DFT results

| compound | case | functional | remark | result |
|---|---|---|---|---|
| Si(100)-(2×1):H with one H on each dimer atom | etch step Cl2(g) → Cl (on its neighbour Si) + Cl (on the site's own Si), with the surface's Si-Si (the named bond) parted (the first reaction of Cl2 near the Si-Si dimer bond of (*Si)2(*SiH)SiH), surface area of 1.18 nm² per cell | transition-state theory on HSE06-D3(BJ)//r2SCAN+rVV10 with a CCSD(T) cluster correction | r2SCAN+rVV10 missed its lab check on barriers; another bond may react more easily | log10 of the reaction rate per free site (s⁻¹) from the gas at 1 Torr and 25 °C -6.9; log10 of the reaction rate per free site (s⁻¹) from the gas at 1 Torr and 250 °C -2.7; log10 of the reaction rate per free site (s⁻¹) from the gas at 1 Torr and 600 °C -0.3; log10 of the surface reaction rate constant in s⁻¹ at 25 °C, from the adsorbed state -0.4; log10 of the surface reaction rate constant in s⁻¹ at 250 °C, from the adsorbed state 5.0 |
| hydroxylated α-cristobalite SiO2(101) (4.9 OH/nm², single silanols) | etch step (*O)3Si(CH3) + H2O(g) → (*O)2Si(CH3)(OH) + *OH (H2O breaking the Si-O back bond), simulation cell of 1.63 nm² | transition-state theory on RPBE//r2SCAN+rVV10 | r2SCAN+rVV10 missed its lab check on barriers | log10 of the reaction rate per free site in s⁻¹ from the gas phase at 1 Torr and 25 °C -29.5; log10 of the reaction rate per free site in s⁻¹ from the gas phase at 1 Torr and 250 °C -16.0; log10 of the reaction rate per free site in s⁻¹ from the gas phase at 1 Torr and 600 °C -8.7; log10 k (k in s⁻¹, reaction from the adsorbed state, 25 °C) -23.0; log10 k (k in s⁻¹, reaction from the adsorbed state, 250 °C) -8.2 |